{"formula": "orthorhombic MgGeSb2", "sg": "Pna21", "case": "(001) in-plane biaxial strain of +1%", "xc": "DFT-PBEsol", "conduction-band effective mass [mₑ]": 0.04}
{"formula": "brookite TiO2", "case": "-2% uniaxial strain parallel to [001]", "xc": "DFT-PBE", "conduction-band effective mass [mₑ]": 1.73, "experiment": "unstrained TiO2 (anatase, I41/amd): electron mass = 1 m_e (smallest effective mass, slightly oxygen-deficient)"}
{"formula": "trigonal Rb4ZrPtBr12 (rubidium zirconium platinum bromide)", "sg": "P-3m1", "xc": "DFT-PBEsol", "conduction-band effective mass [mₑ]": 0.82}
{"formula": "rhombohedral Li2NbBiO6 (lithium niobium bismuth oxide)", "sg": "R3", "case": "-0.8% uniaxial strain parallel to [1-100]", "xc": "DFT-PBEsol", "conduction-band effective mass [mₑ]": 0.61}
{"formula": "tetragonal KMgSb (potassium magnesium antimonide)", "sg": "P4/nmm", "case": "(110) in-plane biaxial strain of -3%", "xc": "DFT-PBEsol", "conduction-band effective mass [mₑ]": 0.28}
{"formula": "orthorhombic Hf3SnO8 (hafnium tin oxide)", "sg": "Cmmm", "xc": "DFT-PBEsol", "conduction-band effective mass [mₑ]": 0.66}
{"formula": "cubic SnZrO3 (tin zirconium oxide)", "sg": "Pm-3m", "case": "at the lattice parameters of PbZrO3", "xc": "DFT-PBE", "conduction-band effective mass [mₑ]": 0.25}
{"formula": "tetragonal Sr2HfTiO6 (strontium hafnium titanium oxide)", "sg": "I4/m", "xc": "DFT-PBE", "remark": "doubtful", "conduction-band effective mass [mₑ]": 0.77}
{"formula": "tetragonal WSe3 (tungsten selenide)", "sg": "P4/ncc", "xc": "GFN1-xTB (tight binding)", "remark": "doubtful: it relaxed to a cell whose proportions differ from the given one's by over 8%", "conduction-band effective mass [mₑ]": 0.75}
{"formula": "cubic Ba2BiSbO6", "sg": "Fm-3m", "case": "(001) plane strained biaxially by +2.4%, remaining dimensions unchanged", "xc": "PBEsol+D3", "conduction-band effective mass [mₑ]": 0.29}
{"formula": "rhombohedral ScInBi2O6 (scandium indium bismuth oxide)", "sg": "R3", "case": "+4.5% [0001]/[11-20] shear strain", "xc": "DFT-r2SCAN", "remark": "doubtful", "conduction-band effective mass [mₑ]": 0.74}
{"formula": "orthorhombic W3MoS8 (tungsten molybdenum sulfide)", "sg": "Pmm2", "case": "(010) in-plane biaxial strain of -0.8%", "xc": "rev-vdW-DF2", "remark": "doubtful", "conduction-band effective mass [mₑ]": 0.59}
{"formula": "rhombohedral MgZn4O5 (magnesium zinc oxide)", "sg": "R-3m", "case": "+2.25% [0001]/[11-20] shear strain", "xc": "PBE+D3(BJ)", "conduction-band effective mass [mₑ]": 0.20}
{"formula": "tetragonal CaCdF4 (calcium cadmium fluoride)", "sg": "P4/mmm", "case": "(100) in-plane biaxial strain of +0.8%", "xc": "DFT-PBE", "conduction-band effective mass [mₑ]": 0.52}
{"formula": "BiSBr", "case": "2D slab", "xc": "DFT-r2SCAN", "conduction-band effective mass [mₑ]": 0.15}
{"formula": "monoclinic K2Sn2Se5 (potassium tin selenide)", "sg": "C2/c", "case": "at p = 3 GPa", "xc": "DFT-PBEsol", "conduction-band effective mass [mₑ]": 0.43}
{"formula": "trigonal GeSi7C8", "sg": "P3m1", "xc": "GFN1-xTB (tight binding)", "conduction-band effective mass [mₑ]": 0.56}
{"formula": "Bi4S3Te3", "sg": "R3m", "case": "-2% uniaxial strain along [1-100]", "xc": "PBE+D3(BJ)", "remark": "doubtful", "conduction-band effective mass [mₑ]": 0.21}
{"formula": "cubic ZrO2", "sg": "Fm-3m", "case": "at p = 3 GPa", "xc": "DFT-PBE", "conduction-band effective mass [mₑ]": 0.81}
{"formula": "trigonal Cd2MnS2Se", "sg": "P3m1", "xc": "DFT (LDA)", "remark": "not the ground state", "conduction-band effective mass [mₑ]": 0.08}
{"formula": "monoclinic Cu2ScAlO4 (copper scandium aluminum oxide)", "sg": "C2/m", "case": "-0.5% uniaxial strain parallel to [010]", "xc": "DFT-PBEsol", "conduction-band effective mass [mₑ]": 0.67}
{"formula": "thortveitite-type Mg2As2O7", "sg": "C2/m", "case": "uniaxial [100] strain of +2%, laterally clamped", "xc": "WC", "conduction-band effective mass [mₑ]": 0.38}
{"formula": "monoclinic TaNbV2O10 (tantalum niobium vanadium oxide)", "sg": "Pm", "xc": "DFT-PBE", "conduction-band effective mass [mₑ]": 1.34}
{"formula": "ideal β-cristobalite SiO2", "xc": "r2SCAN+D3(BJ)", "conduction-band effective mass [mₑ]": 0.60, "experiment": "SiO2 (amorphous): electron mass = 0.5 m_e (film, tunnelling effective mass, thermally grown thin oxide, Fowler-Nordheim tunnelling)"}
{"formula": "monoclinic Hf3Si3N8", "sg": "Pm", "xc": "DFT-PBEsol", "remark": "doubtful", "conduction-band effective mass [mₑ]": 0.54}
{"formula": "MgGeO3", "sg": "R32", "case": "-1.6% biaxial strain in the (11-20) plane", "xc": "DFT-r2SCAN", "conduction-band effective mass [mₑ]": 0.34}
{"formula": "W2MoO9", "sg": "Cmmm", "case": "+1.6% biaxial strain in the (001) plane, other dimensions held", "xc": "DFT-PBEsol", "remark": "doubtful: the gap is so narrow that the bands may be inverted", "conduction-band effective mass [mₑ]": 0.23}
{"formula": "monoclinic InGa3Al2As6 (indium gallium aluminum arsenide)", "sg": "C2", "case": "+3.6% [001]/[010] shear strain", "xc": "DFT-PBE", "conduction-band effective mass [mₑ]": 0.04}
{"formula": "rhombohedral In3AlO6 (indium aluminum oxide)", "sg": "R3", "xc": "DFT-PBEsol", "conduction-band effective mass [mₑ]": 0.20}
{"formula": "tetragonal LuPb2TaO6 (lutetium lead tantalum oxide)", "sg": "P4/mmm", "xc": "DFT-PBEsol", "remark": "doubtful", "conduction-band effective mass [mₑ]": 0.46}
{"formula": "monoclinic Al5PAs2Sb2", "sg": "Cm", "case": "+2.4% uniaxial strain parallel to [001]", "xc": "PBE+D3(BJ)", "remark": "doubtful", "conduction-band effective mass [mₑ]": 0.36}
{"formula": "CrMoO6 (chromium molybdenum oxide)", "case": "2D slab", "xc": "rSCAN", "conduction-band effective mass [mₑ]": 1.06}